| Formula | Space group | Case | Functional | Remark | Result |
|---|---|---|---|---|---|
| rutile SnO2 | P42/mnm | Zn on Sn's site, charge 0, spin 1, about C2v symmetry, nucleus: Sn with 6 O at 2.05 to 2.08 Å, 4.8 Å from the atom with the most spin, mean of 4 alike | DD-PBE0 on HSE06 geometries | a lower, rearranged state exists | Voronoi spin population of the atom 0.000 electrons |
| reaction Ru(cymene)(chd)* + O* → Ru(cyclo[CH2CHCHCHCHCH])(cymene)* + OH* on Ru(0001) precovered with 5.0 O per nm² | - | 1.59 nm² cell, chd: 1,3-cyclohexadiene, cymene: p-cymene | optB88-vdW//rev-vdW-DF2 | the same calculation in rev-vdW-DF2 missed its lab check on clean surfaces' barriers | activation barrier from reactants adsorbed at infinite separation 1.19 eV |
| bare rutile TiO2(110) | - | ordered monolayer of the phosphonic acid C6H6F9O3P (R-PO(OH)2 → RPO3H* + H*, R = 1H,1H,2H,2H-perfluorohexyl, H* on a surface anion) | optB88-vdW on rev-vdW-DF2 geometries | not checked against measurements; sensitive to the slab's thickness; a small difference, which magnifies errors; at one density or more, protons moved, so the layer isn't quite the equation's product | grafting energy per additional molecule between grafting densities of 2.61 and 3.49 nm⁻² (negative = favourable) -1.9 eV |
| a-GeSe$_{2}$ | - | one Xe atom, at the bottleneck in one periodic cell, closest contact 3.16 Å between Xe of the gas and Se of the glass, opening centred 2.5 Å from the nearest atom of the undisturbed structure | r²SCAN+rVV10 | not checked against measurements; a learned potential made the glass; the top is approximate, as no saddle converged | energy barrier for permeation from the gas phase to the highest saddle point on the most favourable path through the glass 1.30 eV; E$_{a}$ for diffusion (highest transition state on the easiest route through the glass vs. the most stable site) 1.57 eV; zero-point vibrational energy correction to the permeation barrier height 0.01 eV |
| non-crystalline In-Ga oxide of metal composition In:Ga = 1:2 | - | In atom (bonded to 5 O; 3.96 Å from the defect) at interstitial H (charge -1; as a hydroxyl; nearest metals Ga at 2.5 Å, In at 2.7 Å, Ga at 3.1 Å, In at 3.2 Å and Ga at 3.2 Å) | LAK on r²SCAN geometries | such values missed their lab check, which had only other elements; a learned potential made the glass; the structure isn't a minimum in HSE06; metals trap two of the electrons, and in HSE06 such forms are almost never as stable as charge +1; includes a lasting rearrangement of the glass | ¹¹⁵In NQCC (C_Q) 194 MHz |
| non-crystalline Ga-Zn oxide of metal composition Ga:Zn = 1:5 | - | Zn atom (neighbours O at 1.87, 1.91, 1.95 and 2.31 Å; nearest metal Zn at 2.59 Å; 4.52 Å from the defect) at an O vacancy holding one H (charge 0; as H on metal; the missing O was bonded to 5 Zn; nearest metals Zn at 2.0 Å, Zn at 2.2 Å, Zn at 2.2 Å, Zn at 2.4 Å and Zn at 2.5 Å) | LAK on r²SCAN geometries | a learned potential made the glass; it may ionize in a larger cell; this form is never the stable one in HSE06 | s-orbital spin population in the atom's PAW sphere 0.004 electrons; spin-up minus spin-down p occupancy of the atom's PAW sphere 0.003 electrons; d-orbital spin population in the atom's PAW sphere 0.001 electrons |
| cubic CaF$_{2}$ (calcium difluoride) | Fm$\bar{3}$m, No. 225 | lanthanum substituting for calcium, overall spin moment 0 μB when the defect charge is +1, 1 μB when it is 0 | DD-r²SCAN + one-dimensional multiphonon theory with HSE06 coupling | from an extrapolated curve; near or past the s-wave limit, so it only shows fast capture; such values missed their lab check badly, and real capture can be far faster | direct multiphonon electron capture cross-section at 300 K, charge state +1 4.4e-13 cm² |
| HfF4(-111) | - | reaction Hf* + 4 F* + 2 Hhfac(g) → Hf vacancy + HfF2(hfac)2(g) + 2 HF(g) at a top Hf atom (originally bonded to 6 F), 1.78 nm² cell | RPBE//r²SCAN+rVV10 | r2SCAN+rVV10 missed its lab check on which materials etch | overall reaction energy per removed atom 1.49 eV |
| uncovered (111) face of copper | - | C atom (bonded to 3 H and Al) of intact adsorbed AlMe, coverage = 1.14/nm2 | RPBE ΔSCF on r²SCAN+rVV10 geometries | its lab check passed, but had no case like this; the hole is probably overscreened in this small cell | BE(C 1s) relative to the Fermi edge with single-line experimental calibration 283.80 eV |
| Si (elemental silicon) | - | tellurium on a lattice site, net charge: +1, unpaired electrons: 1 | r²SCAN + T-matrix | not checked against measurements; leaves out scattering by the defect's spin or reorientation; sensitive to a small gap between the defect's levels | lowest-lying phonon scattering resonance frequency, phase-shift derived, sharp or broad 2.4 THz |
| bare Rh(111) | - | ordered monolayer of the phosphonic acid C12H24F3O3P (R-PO(OH)2 → RPO3H* + ½ H2, R = 12,12,12-trifluorododecyl), 3.22 molecules per nm², 1 per cell | rev-vdW-DF2 | this kind of calculation missed its lab check; such tilts were far too large | tail-group tilt (from surface normal) 53 deg |
| *MoF5 + *SiI3 → *MoF4 + *SiFI3 on Si-terminated Mo5Si3(110) | - | - | RPBE//rev-vdW-DF2 | this method puts whole depositions too far uphill | energy change of the surface reaction, each species adsorbed on its own 0.19 eV |